DFT results

We ran AM05 on tetragonal La3FeGe [P4mm] and found that its DOS within ~0.2 eV of E_F is 0.510 states/eV per atom.

When orthorhombic IrGe2 [Pnnm] is calculated with HSE12s, the DOS within ~0.2 eV of E_F is 0.280 states/eV per atom, the G_H is 83.56 GPa, the VRH-averaged elastic modulus E is 213.9 GPa, the ν_H is 0.280, the polycrystalline longitudinal sound velocity is 4.967 km s⁻¹ and the transverse wave speed c_T in a polycrystalline solid is 2.747 km s⁻¹.

We ran MS2 on hexagonal MoAs (molybdenum monoarsenide) [P-6m2] and found that its DOS within ~0.2 eV of E_F is 0.437 states/eV per atom and its ⟨v_F⟩ is 5.540 10⁵ m/s.

We ran sX-LDA on LaZnSi [P-6m2] and found that its DOS within ~0.2 eV of E_F is 0.792 states/eV per atom and its ⟨v_F⟩ is 3.291 10⁵ m/s.

When Hf4RhIn [P4/mmm] is calculated with r2SCAN, the DOS within ~0.2 eV of E_F is 0.590 states/eV per atom, the intraband plasma frequency ω_p (isotropic average) is 3.813 eV, the unscreened plasma energy in the basal plane is 4.391 eV, the ω_p ∥ c is 2.251 eV, the direction-averaged resistivity scaling figure of merit (ρ_0λ) is 16.50 10⁻¹⁶ Ω m² and the ρ_0λ within the basal plane is 12.53 10⁻¹⁶ Ω m².

We ran r2SCAN on tetragonal ScAu2Sb [I4/mmm] and found that its DOS within ~0.2 eV of E_F is 0.375 states/eV per atom, its ⟨v_F⟩ is 7.772 10⁵ m/s, its intraband plasma frequency ω_p (isotropic average) is 5.993 eV, its unscreened plasma energy in the basal plane is 5.248 eV, its ω_p ∥ c is 7.257 eV and its direction-averaged resistivity scaling figure of merit (ρ_0λ) is 12.75 10⁻¹⁶ Ω m².

When rhombohedral Hf2ZrN2 [R3m] is calculated with r2SCAN, the DOS within ~0.2 eV of E_F is 0.612 states/eV per atom, the intraband plasma frequency ω_p (isotropic average) is 3.187 eV, the unscreened plasma energy in the basal plane is 2.891 eV, the ω_p ∥ c is 3.709 eV, the direction-averaged resistivity scaling figure of merit (ρ_0λ) is 17.15 10⁻¹⁶ Ω m² and the ρ_0λ within the basal plane is 21.86 10⁻¹⁶ Ω m².

We ran HISS on rhombohedral YScSe2 [R3m] and found that its DOS within ~0.2 eV of E_F is 0.182 states/eV per atom and its ⟨v_F⟩ is 3.060 10⁵ m/s.

When tetragonal ScGeS [P4/nmm] is calculated with r2SCAN, the DOS within ~0.2 eV of E_F is 0.317 states/eV per atom, the G_H is 58.42 GPa, the VRH-averaged elastic modulus E is 144.9 GPa, the elastic stiffness c11 is 204.7 GPa, the elastic stiffness c12 is 55.87 GPa and the elastic stiffness c13 is 38.93 GPa.

We ran revTPSS on trigonal NbW3Ti2C3 [P3m1] (constrained to the NbW3Mo2C3 lattice) and found that its DOS within ~0.2 eV of E_F is 0.413 states/eV per atom.

When tetragonal CaFe2Si2N [I4/mmm] is calculated with LDA, the DOS within ~0.2 eV of E_F is 0.536 states/eV per atom, the spin polarization near the Fermi level is -25.05 % and the highest spin moment of any atom is 1.413 μ_B.

When tetragonal FeNi3Al4 [P4/mmm] is calculated with SOGGA, the DOS within ~0.2 eV of E_F is 0.596 states/eV per atom.

We ran rMS-RPBEl on cubic TaMo3 [Fm-3m] and found that its DOS within ~0.2 eV of E_F is 0.489 states/eV per atom and its ⟨v_F⟩ is 7.023 10⁵ m/s.

We ran SOGGA11 on AgIr2Sn2 [P-3m1] and found that its DOS within ~0.2 eV of E_F is 0.494 states/eV per atom, its intraband plasma frequency ω_p (isotropic average) is 5.694 eV, its unscreened plasma energy in the basal plane is 6.298 eV, its ω_p ∥ c is 4.235 eV, its direction-averaged resistivity scaling figure of merit (ρ_0λ) is 11.02 10⁻¹⁶ Ω m² and its ρ_0λ within the basal plane is 8.942 10⁻¹⁶ Ω m².

When tetragonal Nb2Ga [I4/mmm] is calculated with WC, the DOS within ~0.2 eV of E_F is 0.987 states/eV per atom and the ⟨v_F⟩ is 2.892 10⁵ m/s.

We ran PBEsol on monoclinic ordered Ti2Mo0.5W0.5C2 [Pm] and found that its DOS within ~0.2 eV of E_F is 0.384 states/eV per atom.

We ran r2SCAN on TaV2Ge6 [C222] and found that its DOS within ~0.2 eV of E_F is 0.471 states/eV per atom.

When cubic Nb2TiMo [F-43m] is calculated with LDA, the DOS within ~0.2 eV of E_F is 1.419 states/eV per atom and the ⟨v_F⟩ is 4.635 10⁵ m/s.

We ran r2SCAN+rVV10 on orthorhombic Hf2CrN3 [Immm] (+1.5% (001) biaxial strain) and found that its DOS within ~0.2 eV of E_F is 0.245 states/eV per atom, its spin polarization near the Fermi level is -10.97 % and its highest spin moment of any atom is 2.730 μ_B.

When orthorhombic Ru2PtNi [Pmmm] is calculated with SG4, the DOS within ~0.2 eV of E_F is 1.428 states/eV per atom, the ⟨v_F⟩ is 3.002 10⁵ m/s, the G_H is 146.9 GPa, the VRH-averaged elastic modulus E is 379.2 GPa, the ν_H is 0.291 and the polycrystalline longitudinal sound velocity is 5.869 km s⁻¹.

When tetragonal In3AuAs4 [I-42m] is calculated with rev-vdW-DF2, the DOS within ~0.2 eV of E_F is 0.512 states/eV per atom.

When MoNi6In [P4/mmm] is calculated with HSE06, the DOS within ~0.2 eV of E_F is 0.633 states/eV per atom.

When tetragonal InRh2NiC [P4/mmm] is calculated with LDA, the DOS within ~0.2 eV of E_F is 0.640 states/eV per atom.

We ran r2SCAN on rhombohedral HfZrCrMo3 [R3m] (remark: doubtful: the average over energy may be far from the value at the Fermi level itself, and can even change the other way) and found that its DOS within ~0.2 eV of E_F is 0.538 states/eV per atom.